PBEsol gives Si(001) + 1 Ge + 4 O + 1 H − 1 Si (structure 996475) an energy from the start of -1.20 eV.